{"formula": "AuAg", "sg": "R-3m", "case": "(11-20) surface, 8.8 Å film", "xc": "DFT-PBE", "work function [eV]": 4.50}
{"formula": "tetragonal Li2CaSi (110) surface", "sg": "P4/mmm", "case": "film thickness 5.0 Å", "xc": "PW91", "work function [eV]": 3.09}
{"formula": "cubic SrBi3 (111) surface", "sg": "Pm-3m", "case": "film thickness 14.4 Å", "xc": "DFT-PBEsol", "work function [eV]": 3.70}
{"formula": "RuNi", "case": "(110)-cut slab, film thickness ~9 Å, {100}-oriented with respect to the parent cubic axes", "xc": "DFT-PBE", "work function [eV]": 4.84}
{"formula": "HfTe5", "case": "S substituting for Te (next to 2 Hf and 1 Te) in a sheet, 5% S", "xc": "DFT-PBE", "work function [eV]": 4.54}
{"formula": "rhombohedral B2AsSb (11-20) surface", "sg": "R3m", "case": "film thickness 5.3 Å", "xc": "hybrid DFT (HSE06)", "work function [eV]": 5.55}
{"formula": "B1 scandium phosphide (001) surface", "case": "film thickness 15.8 Å", "xc": "PW91", "work function [eV]": 4.49}
{"formula": "trigonal Te", "sg": "P3121", "case": "(0001) surface, 8.0 Å film", "xc": "DFT-PBE", "work function [eV]": 4.59, "observed": "Te (hexagonal, P3121): work function = 4.95 eV"}
{"formula": "hexagonal TaSnS2 (11-20) surface", "sg": "P63/mmc", "case": "film thickness 6.6 Å", "xc": "DFT-PBEsol", "work function [eV]": 4.23}
{"formula": "TaC", "sg": "F-43m", "case": "(110) surface, 10.2 Å film", "xc": "WC", "work function [eV]": 3.90, "observed": "TaC (Fm-3m): work function = 3.7 eV (approximate, in vacuum)"}
{"formula": "delafossite CuRhO2 (11-20) surface", "case": "film thickness 7.7 Å", "xc": "DFT-PBEsol", "work function [eV]": 4.60}
{"formula": "orthorhombic YAlSi (110) surface", "sg": "Cmcm", "case": "film thickness 11.1 Å", "xc": "WC", "work function [eV]": 3.75}
{"formula": "monoclinic PtNiGeSi (010) surface", "sg": "P21/m", "case": "film thickness 7.0 Å", "xc": "DFT-PBE", "work function [eV]": 4.60}
{"formula": "monoclinic Hf2ZrSe4Te2", "sg": "C2/m", "case": "nanosheet, 1 layer thick", "xc": "vdW-DF-cx", "work function [eV]": 4.96}
{"formula": "L10 NiCu", "sg": "P4/mmm", "case": "(110) surface, 14.0 Å film", "xc": "DFT-PBEsol", "work function [eV]": 5.01}
{"formula": "rhombohedral TaTiB2 (10-10) surface", "sg": "R-3m", "case": "film thickness 3.7 Å", "xc": "AM05", "work function [eV]": 2.96}
{"formula": "Ga3Te2Se", "case": "Cl-for-Te substitution (ClTe) (site 4 of 4) in a sheet, site fraction 1/12", "xc": "DFT (LDA)", "remark": "doubtful: the k-mesh, or the interpolation on it, may be too coarse", "work function [eV]": 3.87}
{"formula": "orthorhombic LiIr3 (100) surface", "sg": "Imm2", "case": "film thickness 8.0 Å", "xc": "DFT (LDA)", "work function [eV]": 4.78}
{"formula": "Cu3Sn", "case": "(0001)-cut slab, approximately 9 Å thick", "xc": "PW91", "work function [eV]": 4.47}
{"formula": "TaWS4", "case": "sheet", "xc": "DFT-PBE", "work function [eV]": 5.83}
{"formula": "RuCoAl2", "sg": "P21", "case": "(001) surface, 9.3 Å film", "xc": "DFT-PBE", "work function [eV]": 4.53}
{"formula": "Heusler Ni2MnSn (110) surface", "sg": "Fm-3m", "case": "film thickness 4.3 Å", "xc": "DFT-PBE", "work function [eV]": 4.33}
{"formula": "trigonal FeCo2 (0001) surface", "sg": "P-3m1", "case": "film thickness 18.2 Å", "xc": "DFT-PBE", "work function [eV]": 4.85}
{"formula": "monoclinic WMo2AlN4 (010) surface", "sg": "Cm", "case": "film thickness 7.7 Å", "xc": "DFT-PBE", "work function [eV]": 4.06}